* F-saturated Si(100)-2×1 (two F per dimer, one on each Si), band of the Si-F stretch of F bonded to Si (8 modes per cell), cell area 1.2 nm²: rev-vdW-DF2 mean length of the bonds involved in the stretch 1.622 angstrom
* amorphous SiO2 with a surface OH density of 4.1 nm⁻², band of the Si-Cl stretch of Cl bonded to Si (mixed with the skeletal bend at Si bonded to two C, Cl and O; one mode per cell) at the reacting site after the step O-H* + SiMe3Cl → O-SiMe2Cl* + CH4, cell area 1.5 nm²: PBEsol (remark: one small patch, and a learned potential made the glass; the product may have lower forms) mean length of the bonds involved in the stretch 2.107 angstrom